Relaxed structures from a DFT study of a free-standing (101) film of 8 cation layers cut from polar orthorhombic (Pca21) ZrO2; polar axis c, with 4 H2O taken up on each face and 1 × (H⁺ taken off on the positive face and H⁺ added on the negative face) per 37 Å² cell

They can include metastable forms, forms that only their symmetry keeps from distorting, and reference structures, such as a clean host or a free molecule. Many lattices were held, and may come from another functional. Learned potentials proposed many of the starting structures, and made any amorphous part.

A film (16 H, 40 O and 16 Zr atoms), relaxed in r2SCAN+rVV10:
72
Lattice="5.0622 0 0 0 7.3253 0 0 0 33.5" pbc="T T F"
H 2.695 4.446 6.986
H 2.27 1.389 7.221
H 0.845 5.901 7.194
O 2.508 0.484 7.481
O 2.576 3.744 7.633
H 3.485 0.592 7.761
O 0.609 5.746 8.113
O 4.843 0.915 8.406
H 4.743 1.87 8.566
H 3.963 3.579 8.622
H 3.742 5.878 8.727
O 4.597 3.387 9.369
Zr 1.482 4.166 9.353
O 3.017 5.862 9.383
Zr 1.364 0.177 9.481
O 2.191 2.134 9.609
O 0.582 5.877 10.536
Zr 3.644 2.205 11.104
O 0.313 1.147 11.22
O 2.4 4.052 11.219
O 2.739 0.199 11.291
Zr 3.825 5.662 11.448
O 4.737 3.87 12.117
Zr 1.36 0.328 12.911
O 2.729 2.1 12.993
O 4.705 6.588 13.145
Zr 1.369 3.755 13.204
O 2.367 5.64 13.173
O 0.378 1.986 13.949
O 2.323 0.213 14.847
Zr 3.705 5.751 14.833
O 0.369 4.655 14.91
Zr 3.72 1.842 15.013
O 2.734 3.723 14.989
O 4.673 0.1 15.814
Zr 1.35 3.844 16.632
O 4.692 2.759 16.735
O 2.711 5.624 16.694
O 2.323 1.842 16.818
Zr 1.354 7.279 16.846
O 0.349 5.512 17.6
Zr 3.706 1.953 18.446
O 2.342 3.737 18.531
O 0.344 0.845 18.558
O 2.723 7.261 18.637
Zr 3.715 5.376 18.697
O 4.717 3.614 19.451
Zr 1.319 0.047 20.266
O 2.669 1.835 20.306
O 4.66 6.251 20.423
Zr 1.382 3.468 20.535
O 2.236 5.389 20.453
O 0.309 1.727 21.282
Zr 3.563 5.527 22.125
O 2.369 7.319 22.084
O 2.918 3.524 22.177
Zr 3.631 1.591 22.297
O 0.396 4.465 22.404
H 1.07 4.909 22.967
H 0.56 7.148 23.108
O 4.655 7.123 23.14
H 0.193 3.331 23.364
O 4.982 2.523 23.935
O 2.512 5.433 24.007
H 1.45 1.709 24.156
O 2.401 1.504 24.319
H 2.471 6.324 24.378
H 4.504 2.926 24.7
H 2.655 2.201 24.962
H 2.937 4.443 25.013
O 3.275 3.671 25.63
H 3.389 4.025 26.514

A film (16 H, 40 O and 16 Zr atoms), relaxed in r2SCAN+rVV10:
72
Lattice="5.0622 0 0 0 7.3253 0 0 0 33.1" pbc="T T F"
H 2.696 4.433 6.991
H 2.271 1.377 7.228
H 0.847 5.89 7.203
O 2.508 0.472 7.487
O 2.577 3.732 7.639
H 3.485 0.579 7.769
O 0.611 5.735 8.122
O 4.842 0.901 8.419
H 4.743 1.857 8.576
H 3.966 3.568 8.628
H 3.744 5.867 8.735
O 4.599 3.375 9.376
Zr 1.484 4.155 9.359
O 3.019 5.85 9.39
Zr 1.366 0.166 9.491
O 2.193 2.122 9.616
O 0.584 5.864 10.545
Zr 3.646 2.192 11.111
O 0.317 1.136 11.229
O 2.402 4.039 11.226
O 2.742 0.186 11.299
Zr 3.826 5.648 11.454
O 4.739 3.856 12.124
Zr 1.363 0.315 12.92
O 2.731 2.087 13.001
Zr 1.37 3.742 13.212
O 2.369 5.626 13.18
O 4.708 6.574 13.152
O 0.38 1.972 13.959
Zr 3.708 5.737 14.838
O 2.327 0.199 14.856
O 0.371 4.639 14.918
Zr 3.722 1.827 15.025
O 2.737 3.711 14.999
O 4.679 0.084 15.821
Zr 1.352 3.828 16.641
O 4.697 2.737 16.747
O 2.717 5.615 16.705
O 2.328 1.828 16.828
Zr 1.355 7.269 16.858
O 0.356 5.5 17.607
Zr 3.707 1.945 18.466
O 2.341 3.723 18.533
O 0.354 0.827 18.578
O 2.738 7.261 18.647
Zr 3.712 5.362 18.688
O 4.707 3.603 19.442
Zr 1.351 0.055 20.281
O 2.668 1.827 20.342
O 2.257 5.392 20.432
O 4.674 6.244 20.438
Zr 1.357 3.467 20.555
O 0.294 1.691 21.283
Zr 3.591 5.518 22.068
O 2.857 3.534 22.214
O 0.37 4.468 22.247
O 2.385 7.286 22.167
Zr 3.651 1.635 22.366
H 0.587 7.166 22.906
H 0.293 3.803 22.984
O 4.713 7.089 23.177
O 4.968 2.495 23.9
H 2.563 4.257 24.114
H 1.348 2.063 24.152
O 2.318 1.765 24.332
O 2.952 5.131 24.29
H 0.327 6.791 24.636
H 4.485 2.71 24.703
H 2.232 5.685 24.689
H 2.189 0.932 24.81
O 1.023 6.665 25.35
H 0.568 6.293 26.109
